DFT results

Formula; Space group; Method; Enthalpy of formation [eV per atom]
LiMnN2; I-42d; DFT (r2SCAN); -0.41
AsSbTe3; P21/m; r2SCAN+rVV10; -0.05
AgO8Ta3; Ibam; hybrid DFT (HSE06); -2.58
Fe4GaMn; P-1; DFT (r2SCAN); -0.05
Tl2Se3; P21/c; optB86b-vdW; -0.14
Gd3AlO; Pm-3m; DFT (r2SCAN); -1.43
Ag2HgGeSe4; I-4; r2SCANh; -0.29
Ho2MnSi2; C2/m; DFT (r2SCAN); -0.78
Fe5Ga2Si; P4/mmm; DFT (r2SCAN); -0.03
SeTe2Y2; Immm; HSE06+D3; -1.81
GeHgSe; Cmme; r2SCAN+rVV10; -0.07
pyroxene-type BiGaO3; -; HSE06+D3; -1.60